First-principles data

Zr-Zn compound ZrZn₅ (Cmmm) by HISS => bulk modulus 95 GPa
RuNi₃Ge₂ (ruthenium nickel germanide) (P4mm) by PET-OMat-S (machine-learned potential) => bulk modulus 184 GPa
Hf-Zr-Cr-Mo compound HfZrCrMo₃ (R3m) by DFT-PBEsol => bulk modulus 204 GPa
Pd-Fe-Ag compound Pd₃FeAg₂ (P4/mmm) by EAM (force field) (remark: doubtful: it relaxed to a cell whose proportions differ from the given one's by over 8%) => bulk modulus 150 GPa
Mg₂HgZn₅Se₈ (magnesium mercury zinc selenide) (P3m1) by PET-OMat-S+D3(BJ) (machine-learned potential) => bulk modulus 56 GPa
Rb2NaZrOF5 (I4mm) by SevenNet-l3i5 (machine-learned potential) => bulk modulus 35 GPa
InGeS₃ (P-31m) by PET-MAD-S 1.6+D3(BJ) (machine-learned potential) => bulk modulus 57 GPa
NaAgTiF₆ (sodium silver titanium fluoride) (P312) by SevenNet-l3i5+D3(BJ) (machine-learned potential) => bulk modulus 32 GPa
Sc₂GaSi₂ (scandium gallium silicide) (P4/mbm) by hybrid DFT (HSE06) => bulk modulus 102 GPa
BaMg2P2 (Fddd) by DFT-PBEsol => bulk modulus 53 GPa
BaCaAu2Ag2 (P-3m1) by SevenNet-l3i5 (machine-learned potential) => bulk modulus 47 GPa
Co-Al-Ga compound Co₃Al₂Ga (P-3m1) by DFT (r2SCAN) => bulk modulus 201 GPa
La₂ZrTaGe₂ (lanthanum zirconium tantalum germanide) (Immm) by DFT-PBEsol => bulk modulus 71 GPa
Hg₂SSe (Pmn2₁) by PET-OMat-S (machine-learned potential) => bulk modulus 44 GPa
SrSi₂ (strontium silicide) (Pnma) by DFT-PBEsol => bulk modulus 39 GPa [experiment: SrSi2 (SrSi2 type, P4332): bulk modulus 50.3 GPa]
Au-Sn compound Au₃Sn (Pmmn) by PET-OMAD-S (machine-learned potential) => bulk modulus 117 GPa
Ti-Zn-Pd compound Ti₄ZnPd (Cmmm) by DFT-PBEsol => bulk modulus 137 GPa
In2GeTe (I-42d) by SG4 => bulk modulus 42 GPa
Ti₂TaCN₂ (Imm2) by PET-OMAD-S (machine-learned potential) => bulk modulus 262 GPa
Pb₅SnTe₆ (lead tin telluride) (C2/m) by PET-MAD-S 1.6 (machine-learned potential) => bulk modulus 38 GPa
LaAgIn5 (P4/mmm) by PET-OMAD-S (machine-learned potential) => bulk modulus 55 GPa
Sr₂IrCuN₂ (strontium iridium copper nitride) (Pmmm) by DFT-PBEsol => bulk modulus 106 GPa
Au-Pd compound AuPd₂ (Immm) by PET-OMAD-S (machine-learned potential) => bulk modulus 179 GPa
Na₂CdZn₃AlGaSe₈ (P1) by DFT (r2SCAN) => bulk modulus 48 GPa
MgPbCdO2ICl (Cm) by DFT-PBEsol => bulk modulus 36 GPa
Ti-Os compound Ti₃Os (Immm) by PET-OMat-S (machine-learned potential) => bulk modulus 150 GPa
Zr-Ag-Cu compound Zr₄AgCu (P4/mmm) by DFT-PBEsol => bulk modulus 115 GPa
SrCa₂As₂ (strontium calcium arsenide) (P-3m1) by DFT-PBEsol => bulk modulus 40 GPa
La₄Y₂SnSiC₂ (I4/mmm) by HISS => bulk modulus 76 GPa
Ba₂LiMgAu₄Zn₄ (C2/m) by PET-OMat-S (machine-learned potential) => bulk modulus 51 GPa
Sn₅STe₄ (C2/m) by DFT-PBEsol => bulk modulus 49 GPa
CaZn₃O₄ (calcium zinc oxide) (Pm-3m) by rigid-ion Morse (force field) => bulk modulus 150 GPa